m-O₂Zr, pair made of a Ge dopant on a Zr site and an O vacancy defect, charge +1, spin 1/2, on the O site with 3 Zr at a mean 2.09 Å, about C1 symmetry, nucleus: Zr with 7 O at 2.06 to 2.28 Å, 3.72 Å from the atom with the most spin / hybrid DFT (HSE06) (remark: this charge is never the stable one) / CQ(⁹¹Zr): -20.8 MHz / ηQ: 0.30 / Voronoi spin population of the atom: 0.004 electrons / s contribution to the site's PAW-sphere spin magnetisation: 0.001 electrons / integrated d spin density inside the atomic PAW sphere: 0.003 electrons
ordered Hf₀.₅Zr₀.₅O₂ (Pc), pair made of a F dopant on an O site and an Y dopant on a Hf site, polar orthorhombic phase, Hf and Zr in alternate (001) planes, charge -1, spin 1/2, on the O site with 1 Hf and 2 Zr at a mean 2.11 Å, about C1 symmetry, nucleus: Zr with 6 O at 2.11 to 2.39 Å and 1 F at 2.18 Å, with the most spin / hybrid DFT (HSE06) (remark: not checked against measurements; this charge is never the stable one) / CQ(⁹¹Zr): 22.5 MHz / ηQ: 0.31
low quartz (O₂Si), pair made of a Ge dopant on a Si site and a Zr dopant on a Si site, charge -1, spin 1/2, about C1 symmetry, nucleus: Zr with 5 O at 1.92 to 2.57 Å, part of the defect, 3.15 Å from the atom with the most spin / DD-PBE0 on HSE06 geometries (remark: a lower, rearranged state exists) / CQ(⁹¹Zr): 71.3 MHz / Voronoi spin population of the atom: 0.001 electrons
ZrSiO4 (I41/amd), N on O's site next to a vacancy of O, charge 0, spin 1/2, about Cs symmetry, nucleus: Zr with 1 N at 2.11 Å and 7 O at 2.14 to 2.34 Å, 3.55 Å from the atom with the most spin / hybrid DFT (HSE06) (remark: this charge is never the stable one) / CQ(⁹¹Zr): -31.7 MHz / ηQ: 0.40 / Voronoi spin population of the atom: 0.025 electrons / s contribution to the site's PAW-sphere spin magnetisation: 0.008 electrons / p contribution to the site's PAW-sphere spin magnetisation: 0.002 electrons / integrated d spin density inside the atomic PAW sphere: 0.018 electrons
α-Al₂O₃ (R-3c), pair made of a Si dopant on an Al site and a Zr dopant on an Al site, charge +1, spin 1/2, about C1 symmetry, nucleus: Zr with 6 O at 1.99 to 2.19 Å, part of the defect and with the most spin / PBEsol on HSE06 geometries (remark: not checked against measurements; this charge is never the stable one) / CQ(⁹¹Zr): -47.0 MHz
wurtzite AlN (P63mc), Zr on Al's site next to a vacancy of Al, charge -1, spin 1/2, about C1 symmetry, nucleus: Zr with 5 N at 1.93 to 2.52 Å, part of the defect, 4.27 Å from the atom with the most spin / hybrid DFT (HSE06) (remark: the sign means little, as η is near 1) / CQ(⁹¹Zr): -40.1 MHz / ηQ: 0.95